Simulation summary

crystal  symmetry  system  experiment  functional  remark  result
ordered Ga0.125Al0.875P0.5As0.5  #8  -  -  DFT-PBEsol  -  heat of formation -0.48 eV atom⁻¹
Ti3AlB4  #47  -  -  r2SCAN+rVV10  -  density of electronic states g(E) within roughly 0.4 eV on either side of the Fermi level 0.415 states/eV per atom
Ba2IrPdIn4  #38  (110) face, 9.8 Å thick layer  -  DFT-HSE06  -  calculated band-gap energy 0.00 eV
AuIn2Sn2Sb  #166  -  -  DFT-PBEsol  -  cell parameter a 5.377 angstrom; length of lattice vector c 17.96 angstrom
α-copper(II) orthovanadate  -  Au_Cu center (4-fold site), 1/6 substitution  -  DFT-r2SCAN  -  cell parameter a 5.190 angstrom; unit-cell parameter b 5.417 angstrom; length of lattice vector c 6.544 angstrom; average bond length at the dopant site (4 nearest neighbors) 2.003 angstrom; atomic volume change ΔΩ/Ω_0 2.533 %
tetragonal yttrium disilicide  -  In_Y center, 1/10 substitution  -  DFT-PBEsol  -  density of electronic states g(E) within roughly 0.4 eV on either side of the Fermi level 0.420 states/eV per atom
Fr2TlAlF6  #225  (110) face, 9.6 Å thick layer  -  DFT-HSE06  -  calculated direct gap E_g,dir 5.450 eV
ScHf3Al8  #8  -  -  DFT-r2SCAN  -  cell parameter a 9.131 angstrom; unit-cell parameter b 5.272 angstrom; length of lattice vector c 9.136 angstrom
SrAu2SnSe3S  #1  -  -  PET-MAD-S 1.6 (machine-learned potential)  -  incompressibility 25 GPa
CsNa2As  #59  neutral Vac_As center, vs. pure elements, 32 atoms/cell  -  PET-OMat-S (machine-learned potential)  -  E_form 2.28 eV
trirutile-type nickel tantalate  -  (001) face, 4.5 Å thick layer  -  DFT-PBEsol  -  ionization potential (IP) 8.09 eV
BaAu3Si  #107  (100) face, 4.7 Å thick layer  -  DFT-HSE06  -  density of electronic states g(E) within roughly 0.2 eV on either side of the Fermi level 0.469 states/eV per atom
karrooite (magnesium dititanate)  #63  Ta_Mg center, 1/6 substitution  -  DFT-PBEsol  -  cell parameter a 3.764 angstrom; unit-cell parameter b 9.718 angstrom; length of lattice vector c 10.03 angstrom; average bond length at the dopant site (6 nearest neighbors) 1.993 angstrom; atomic volume change ΔΩ/Ω_0 1.476 %
Ag2Cu4Al  #160  -  -  PET-OMat-S (machine-learned potential)  -  VRH shear modulus G 28.56 GPa; modulus of elasticity (Hill average) 78.99 GPa; second-order elastic constant C11 158.7 GPa; second-order elastic constant C12 89.91 GPa; second-order elastic constant C13 84.21 GPa; second-order elastic constant C33 180.9 GPa
alpha-silver gallate  #166  Au_Ag center, 1/7 substitution  undoped AgGaO2 (α, delafossite, R-3m): band gap = 2.38 eV  DFT-HSE06  -  calculated largest energy gap near the Fermi level 1.938 eV; calculated energy separation between the highest filled and lowest empty states 1.938 eV
Ag6Cu  #166  (11-20) face, 4.3 Å thick layer  -  DFT-r2SCAN  -  γ_surf 1.13 J m-2
Ti2Pt3S5Se5  #8  sheet, N = 2 layers  -  HISS  doubtful: this k-mesh is coarse for a metal  ionization potential (IP) 6.62 eV
MgSc2In  #12  -  -  BEEF-vdW  -  density of electronic states g(E) within roughly 0.4 eV on either side of the Fermi level 0.915 states/eV per atom
manganese disulphide  #6  neutral S_i center, cell size N_atoms = 24  -  PBEsol+DMFT  -  maximum long-time d-shell magnetic moment in the paramagnetic phase 2.738 μB; max. instantaneous d moment 3.060 μB
Fe3Ge  Pm-3m  Zn substituting for Ge, 25% Zn  -  PBEsol+DMFT  -  maximum long-time d-shell magnetic moment in the paramagnetic phase 1.764 μB; max. instantaneous d moment 2.311 μB
Au4In2Sb  R-3m  (0001) surface, 13.2 Å film  -  DFT-HSE06  -  density of electronic states g(E) within roughly 0.2 eV on either side of the Fermi level 0.305 states/eV per atom
ScCoFeGe2  #119  -  -  PBEsol+DMFT  -  maximum long-time d-shell magnetic moment in the paramagnetic phase 0.317 μB; max. instantaneous d moment 1.744 μB; quasiparticle mass renormalization 1.323
BaGeOsO6  #149  -  -  DFT-PBEsol  -  lowest zone-center optical phonon frequency (negative if imaginary) 79.10 cm⁻¹
Ba2Sc2O5  #46  neutral Vac_Sc center (4-fold site), cell size N_atoms = 36  -  B3LYP  -  calculated largest energy gap near the Fermi level 2.971 eV; net spin magnetisation per cell 3 μB; largest atomic spin magnetic moment 0.705 μB